Computed values

r2SCAN predicts that a (100)-oriented surface of cubic AsPdS (P213, cubic) has an E_ads(H) from r2SCAN of 0.029 eV, a CO adsorption energy (r2SCAN) of -0.34 eV and an atomic hydrogen adsorption energy minus CO adsorption energy from the r²SCAN meta-GGA of 0.37 eV.

r2SCAN predicts that the (10-10) surface of Ni6ZnSb (P-6m2) has an E_ads(H) from r2SCAN of -0.67 eV, an E_ads(O) from r2SCAN of 0.13 eV and a r2SCAN-calculated ΔΔE_ads(H − O) of -0.80 eV.

r2SCAN predicts that the (110) surface of Nb5S4 (I4/m) (slab: large) has an E_ads(H) from r2SCAN of -0.14 eV.

r2SCAN gives a (001)-oriented surface of tetragonal Ge3La2NaPdRh3 (P-4m2, tetragonal) an E_ads(H) from r2SCAN of -0.66 eV, an E_ads(S) from r2SCAN of -2.344 eV and a r2SCAN-calculated ΔΔE_ads(H − S) of 1.68 eV.

r2SCAN gives a (101)-oriented surface of harmunite (CaFe2O4) (slab: large) an E_ads(H) from r2SCAN of -1.264 eV.

r2SCAN predicts that a (10-11)-oriented surface of rhombohedral Au2BiSb3 (R-3, rhombohedral) has an E_ads(H) from r2SCAN of 0.29 eV, an E_ads(S) from r2SCAN of 0.01 eV and a r2SCAN-calculated ΔΔE_ads(H − S) of 0.28 eV.

r2SCAN predicts that the (01-18) surface of La4Sb3S (R-3m) has an E_ads(H) from r2SCAN of -0.23 eV, a NH2 adsorption energy (r2SCAN) of -1.16 eV and an atomic hydrogen adsorption energy minus NH2 adsorption energy from the r²SCAN meta-GGA of 0.93 eV.

r2SCAN predicts that the (100) surface of U2C2Se (C2/c) (slab: large) has an E_ads(H) from r2SCAN of -0.61 eV, a CH3 adsorption energy (r2SCAN) of 0.17 eV and an atomic hydrogen adsorption energy minus CH3 adsorption energy from the r²SCAN meta-GGA of -0.78 eV.

r2SCAN predicts that a (001)-oriented surface of orthorhombic Ba3IrO5 (Immm, orthorhombic) has an E_ads(H) from r2SCAN of -0.46 eV.

r2SCAN gives a (100)-oriented surface of cubic ScZr3 (Pm-3m, cubic) an E_ads(H) from r2SCAN of -0.97 eV.

r2SCAN predicts that a (010)-oriented surface of orthorhombic BiLaSn (Cmcm, orthorhombic) (slab: large) has an E_ads(H) from r2SCAN of -0.32 eV.

r2SCAN gives the (100) surface of In3Mo15Se19 (P21/m) an E_ads(H) from r2SCAN of 0.10 eV.